formula & functional & shortest distance across [Å] & interface dipole [eV] \\
\hline
cuprite Cu$_{2}$O(111) covered by cubic HoTe(100) & r2SCAN+rVV10 & 2.04 & -1.26 \\